Calculated properties

CsCl-type LuCd (Pm-3m), (110) surface, 10.2 Å film by rev-vdW-DF2 → WF 3.8 eV
CaYAgAl(110) surface (F-43m), 7.7 Å slab by HSE06 → WF 3.5 eV
elemental gallium-III(110) surface (I4/mmm), 9.9 Å slab by r2SCAN → WF 4.4 eV; vs lab value: Ga (orthorhombic, Cmce): work function = 4.2 eV
Y4RuPt3(110) surface (P4/mmm), 7.3 Å slab by HSE06 → WF 3.5 eV
Mn2Fe2Co(11-20) surface (R3m), 3.6 Å slab by HSE06 (remark: doubtful) → WF 3.4 eV
NiHfAs2, (100) film, about 10 Å thick (on the ordered crystal's own axes), with P for the outermost As by PBEsol → WF 4.6 eV
BaPd2Au(10-10) surface (R-3m), 8.0 Å slab by LDA → WF 3.7 eV
Zr5RuFe4 (P4/mmm), (110) surface, 8.9 Å film by MS0 → WF 4.2 eV
BaCuSi(11-20) surface (P-6m2), 6.2 Å slab by TM → WF 2.7 eV
Ti2W(010) surface (P21/m), 4.5 Å slab by N12 → WF 4.1 eV
Ag5In2Sn2(010) surface (P-1), 15.2 Å slab by HSE06 → WF 4.1 eV
PuOI (P4/nmm), sheet, 2 layers by rev-vdW-DF2 (remark: doubtful) → WF 4.5 eV
K2OsBr6 (C2/m), (001) surface, 5.9 Å film by vdW-DF-C09 → WF 5.0 eV
TaRhCuGa(110) surface (F-43m), 10.8 Å slab by WC → WF 4.7 eV
Rh2AgSn4(10-11) surface (R-3m), 7.3 Å slab by TM → WF 4.3 eV
YNiIn(10-10) surface (P-62m), 19.1 Å slab by PBEsol → WF 3.3 eV
Ti4Ir3(0001) surface (P63/m), 11.0 Å slab by HSE12s → WF 4.4 eV
MnPd3Al4(110) surface (P4/mmm), 8.4 Å slab by HSE12 (remark: doubtful) → WF 4.7 eV
Mg3PdIn, thin film exposing the (001) face, ≈9-Å-thick layer with the outermost In substituted by Al, indices in the ordered crystal's lattice basis by HSE06 → WF 3.8 eV
Fe4CoAl, (110) film, about 8 Å thick, with Sn for the outermost Al by HSE06 (remark: doubtful: the cells may be in different spin or electronic states, so their differences needn't come from the stated change) → WF 4.5 eV
Mg3La2Pd2, (100) film, about 14 Å thick (on the ordered crystal's own axes) by PBEsol → WF 3.0 eV
CoPtCu4(10-10) surface (P-3m1), 13.5 Å slab by PBEsol → WF 4.9 eV
ScInTe2 (R-3m), (11-20) surface, 10.4 Å film by PBEsol (remark: doubtful) → WF 3.9 eV
NiSe2 (P-3m1), sheet, 5 layers by optB86b-vdW → WF 5.3 eV